| Crystal | System | Theory | Remark | Result |
|---|---|---|---|---|
| C interstitial near the polar-face interfaces of SiO2 on 4H-SiC, model 3 | 3.6 Å into the 4H-SiC from interface 2, the C face, (000-1), of 4H-SiC against SiO2, bonded to 1 C + 3 Si at charge +2, bonded to 1 C + 3 Si at charge -2 | HSE06 | one site in one model; includes a wider rearrangement of the stack; its depth differs with its charge; this method missed its lab check | effective correlation energy U (negative for negative-U behavior), charge state 0 0.13 eV |
| interstitial Ti defect in the near-interface region of model 2 of the SiO2/Si(001) stack | 1.0 Å into the Si from interface 1, bonded to 3 O + 1 Si at charge +2, bonded to 3 O + 1 Si at charge -1 | TASK | one site in one model; not converged with the cell's size | effective correlation energy U (negative for negative-U behavior), charge state +1 1.57 eV |